First-principles data

We ran GGA-PBEsol on Ni incorporated on the Ti sublattice in cubic ordered BaZr₀.₅Ti₀.₅O₃ in Fm-3m, No. 225 (substituted fraction x = 1/4) and found that its substitutional energy is 8.35 eV.

We ran GGA-PBE on Sc incorporated on the Ti sublattice in tetragonal Al6 Mo1 Ti1 in P4/mmm, No. 123 (-1.2% biaxial strain in the (001) plane, 1/4 doping) (remark: doubtful: it includes the strain energy of another functional's geometry) and found that its substitutional energy is 0.43 eV.